Formula  System  Method  Remark  Result
reactant complex of the gas-phase oxidative addition Ir(acac) + NH3 → IrH(acac)(NH2)  singlet; acac: acetylacetonate  ωB97X-D3(BJ)  -  scissile N–H bond distance 1.02 Å; MBO of the N–H bond that breaks in the reaction 0.96; Ir–N separation for the bond created by the reaction 2.10 Å; Ir-N Mayer bond order (bond formed by the reaction) 0.56; Ir–H separation for the bond created by the reaction 2.56 Å; Ir-H Mayer bond order (bond formed by the reaction) 0.00
interstitial S atom at the asymmetric Σ75 interface joining (3 -4 0) and (2 -11 10) faces of fcc Cu grains, 52.2° misorientation  site ranked 57 of 62 by stability with a machine-learned interatomic potential (1 = most stable), 1.04 solute atoms/nm²  DFT (PBEsol)  not checked against measurements; it moved off that site as it relaxed; may depend on the cell's size  segregation energy relative to the most stable bulk Cu site (negative = bound) -0.81 eV